Calculated properties

With DFT (r2SCAN), we obtain for La₃NTe₃ (Pnma, no. 62) an E_form of -1.87 eV per atom.